Computed values

crystal	symmetry	system	functional	remark	ionization energy [eV]
ordered In0.5Ga0.5Se0.5Te0.5	-	V_Se^0 defect in a sheet, periodic cell with 36 atoms	DFT (PBEsol)	doubtful	4.90
AgNO2	Imm2	sheet, 2 layers	PBE+D3(BJ)	-	6.46